Calculated properties

bare Ir(111), ordered monolayer of the amine C6H7N (R-NH2 → RNH2*, R = phenyl) by BEEF-vdW on rev-vdW-DF2 geometries (remark: this kind of calculation missed its lab check; at one density or more, not every molecule is bonded to the surface) -> packing density with the lowest energy per molecule (out of 3.93, 4.49 and 5.24) 4.49 molecules/nm²